Calculated properties

YHf2N3 in P-3m1 by r²SCAN+rVV10 -> elongation of the equilibrium shape 1, flatness of the equilibrium shape 1.006, mean surface energy of the equilibrium shape 1.89 J/m², formation energy of a 5 nm particle -1.823 eV per atom, sphericity of the equilibrium shape 0.85
La5Pb4(101) surface in Pnma by r²SCAN+rVV10 -> surface energy 0.97 J/m2
VMo3 in Fm-3m by r2SCAN -> volume 15.0 Å³/atom
Mn6FeZnN2 in P4/mmm by r2SCAN -> volume 12.2 Å³/atom
Sr8V6O19 in Pmmm by r2SCAN -> density 5.29 g/cm³, energy above competing phases 5 meV/atom, cohesive energy 5.92 eV/atom, states at Fermi level 0.22 per eV per atom
Ba3Lu4O9 in R3 by HSE06 with spin-orbit coupling where it matters, at 300 K -> density-of-states mass of the electrons in HSE06 0.50 mₑ
TmFe3Si2(10-11) surface in P6/mmm by r2SCAN -> surface energy 2.19 J/m2
Cs2BiSb2 in Fmmm by r²SCANh -> theoretical band gap 0.66 eV
CsYSe4 in P4/nbm by r2SCAN -> bulk modulus 37 GPa
Mg3In(0001) surface in P63/mmc by RPBE -> adsorption energy of O by RPBE -1.70 eV
SrRu2O6(0001) surface in P-31m by r2SCAN -> surface energy 0.87 J/m2
MgNi2Sb in P63/mmc by r2SCAN -> theoretical band gap 0.00 eV
Ag2HgSnTe2Se2 in P1 by r²SCAN+rVV10 -> volume 30.3 Å³/atom
BaZn2O3 in Cmc21 by HSE06 -> theoretical band gap 3.54 eV
wurtzite-derived CdGeN2 by HSE06 -> theoretical least direct gap 2.27 eV, theoretical band gap with spin-orbit coupling 2.26 eV
RuNb8Mo3O32 in P1 by r2SCAN -> theoretical band gap 0.47 eV